Simulation summary

CO2 on the Si(100)-(2×1):F surface, one F on every dimer atom, molecular adsorbate, areal density 0.85 nm⁻² | r²SCAN+rVV10 (remark: at best metastable, as a reacted form is lower in r2SCAN+rVV10) | deformation energy of the surface 0.01 eV | deformation energy of the adsorbate 0.00 eV | interaction energy of the deformed adsorbate and surface -0.40 eV | nonlocal dispersion term of the adsorption energy -0.16 eV | zero-point energy change on adsorption 0.02 eV | highest harmonic wavenumber of the adsorbate 2418 cm-1
SF6/α-cristobalite SiO2(101) with 4.9 F nm⁻², molecular adsorbate, areal density 0.61 nm⁻² | r²SCAN+rVV10 | deformation energy of the surface 0.00 eV | deformation energy of the adsorbate 0.00 eV | interaction energy of the deformed adsorbate and surface -0.28 eV | nonlocal dispersion term of the adsorption energy -0.20 eV